Simulation summary

* La2Te5O13 (P-1): r²SCAN+rVV10 electron band mass 2.10 m₀
* KVO2(IO3)2 (P21/c): DFT-r2SCAN electron band mass 4.80 m₀
* Na3PrI6 (C2): r²SCAN+rVV10 electron band mass 1.50 m₀
* K2WOCl5 (I4mm): r²SCAN+U+rVV10 electron band mass 3.30 m₀
* NiAs2O6 (P-31m): r²SCAN+U electron band mass 0.35 m₀
* Rb2ThI5Cl (I4mm): r²SCAN+rVV10 electron band mass 1.60 m₀
* RbTlPbBr6 (P312): r²SCAN+rVV10 electron band mass 1.00 m₀
* Na2ZnBr4 (Pnma): r²SCAN+rVV10 electron band mass 0.39 m₀